[r2SCAN] LaP5(001) surface in P2_1/m, La-terminated, with 2 P beneath: outer atoms move out from slab middle (La) = -0.99 Å
[r²SCAN with HSE06 band edges] Y2(CN2)3 in R-3c, Mn on Y's site, in equilibrium with the phases into which the crystal would decompose: formation energy with Fermi level at valence band top (charge 0) = 2.43 eV, formation energy with Fermi level at valence band top (charge -1) = 4.45 eV
[HSE06] SrBiS2F(112) surface in P4/nmm, SrS-terminated, with Bi beneath, from the bulk band edges: electron affinity = 3.72 eV
[r²SCAN with HSE06 band edges] MgTa2Ir3Sb3 in Cc, Ge_{Sb} defect, 4a position (0.25, 0.25, 0.26), optimal growth conditions for forming this defect: formation energy with Fermi level at valence band top (charge 0) = 0.84 eV, formation energy with Fermi level at valence band top (charge -1) = 0.89 eV
[r2SCAN] Mn2B3(131) surface in Cmcm, B-terminated, with B and MnB beneath: work function = 4.82 eV
[HSE06] rutile SnO2, F_{O}-F_{O}: binding energy (positive if they attract) (Fermi level at the valence band's top) = -0.24 eV, binding energy (positive if they attract) (Fermi level at mid-gap) = -0.24 eV, binding energy (positive if they attract) (Fermi level at the conduction band's bottom) = -0.24 eV, binding energy (positive if they attract) (between neutral defects) = -0.24 eV
[r²SCAN+rVV10 with HSE06 band edges] CsCdAsSe3 in P2_1/c, H_{i} defect, Δμ at the growth limit of lowest defect ΔHf (remark: further charges may be stable): formation energy with Fermi level at valence band top (charge +1) = 0.17 eV, formation energy with Fermi level at valence band top (charge 0) = 1.75 eV, formation energy with Fermi level at valence band top (charge -1) = 3.21 eV
[r2SCAN] SmZnTl(20-23) surface in P6_3/mmc, Zn-terminated, with Sm beneath: work function = 3.65 eV
[r²SCAN+rVV10] Cs2MoS4(001) surface in Pnma, Cs-terminated, with 2 S beneath: tensile surface stress averaged over directions = 0.1 N/m
[r²SCAN with HSE06 band edges] KY3F10 in Fm-3m, F vacancy, site 48h at 0 0.17 0.17 (remark: further charges may be stable): transition level above valence band (+1/0) = 7.33 eV, transition level below conduction band (+1/0) = 1.83 eV, transition level above valence band (0/-1) = 8.13 eV, transition level below conduction band (0/-1) = 1.04 eV
[r²SCAN+rVV10 with HSE06 band edges] Cd4Te3S in Pmn21, interstitial Te: transition level above valence band (+2/+1) = 0.13 eV, transition level below conduction band (+2/+1) = 1.51 eV, transition level above valence band (+1/0) = 0.56 eV, transition level below conduction band (+1/0) = 1.08 eV
[r2SCAN] orthorhombic Bi2SiO5 in Cmc2_1, neutral V_{O} defect, 8b position, fractional coordinates (0.25, 0.49, 0.22), oxygen-rich conditions: unrelaxed formation energy = 4.22 eV, change of net moment = 0.0 μB